Compound  Symmetry  Case  Theory  Remark  Result
NbHf<sub>4</sub>N<sub>4</sub>  I4/m  -  MACE-MPA-0 (machine-learned potential)  -  mean atomic volume 12.7 Å^3/atom
PdRbCsSe<sub>2</sub>  Imm2  -  mBEEF  -  computed largest gap near E<sub>F</sub> 1.369 eV; computed electronic gap between occupied and empty levels 1.369 eV
RhBO<sub>3</sub>  R-3c  Ru<sub>Rh</sub> defect, 1 in every 8 substituted  HSE06  -  computed largest gap near E<sub>F</sub> 2.441 eV; computed electronic gap between occupied and empty levels 2.441 eV; net spin magnetisation per cell 1 μ_B; largest on-site spin moment 0.861 μ_B
In2GaAl3Sb6  P1  neutral In vacancy, 36-atom cell, from the pure elements  PBEsol  doubtful  defect formation energy 2.28 eV
Zn<sub>3</sub>Cd<sub>3</sub>S<sub>5</sub>Se  P1  Li<sub>Zn</sub> defect (site 1 of 3), 1 in every 6 substituted  r²SCAN  -  substitution energy 0.13 eV
Pt<sub>2</sub>FeTi  I4/mmm  (100) surface plane, 5.8-Å-thick slab  PBEsol  doubtful  E<sub>surf</sub> 2.68 J/m2
Al<sub>3</sub>GaCu<sub>4</sub>Y<sub>2</sub>  C222  Ge<sub>Al</sub> defect (4-fold site), 1 in every 9 substituted  MACE-MPA-0 (machine-learned potential)  -  substitution energy 0.05 eV
cubic Laves phase Co<sub>2</sub>Ti  -  Rh<sub>Ti</sub> defect, 1 in every 8 substituted  r²SCAN  doubtful: the average over energy may be far from the value at the Fermi level itself, and can even change the other way  D(E) averaged from about 0.4 eV below to about 0.4 eV above E<sub>F</sub> 1.325 states/eV per atom
AuIr<sub>3</sub>Ca<sub>2</sub>Ge<sub>4</sub>  P-4m2  neutral V<sub>Au</sub> defect, 40 atoms per supercell  HSE12  -  D(E) averaged from about 0.4 eV below to about 0.4 eV above E<sub>F</sub> 0.378 states/eV per atom
MgPd2Ga  Fm-3m  -  r²SCAN  -  D(E) averaged from about 0.2 eV below to about 0.2 eV above E<sub>F</sub> 0.375 states/eV per atom; mean Fermi speed 9.139 10⁵ m/s
VAgLiKO<sub>4</sub>  I-4  -  PBE0  -  computed bandgap energy 4.85 eV
Ta2Co  I4/mcm  Sn substituting for Co, 1 in 8  rMS-RPBEl  doubtful: it includes the strain energy of another functional's geometry  substitution energy 1.61 eV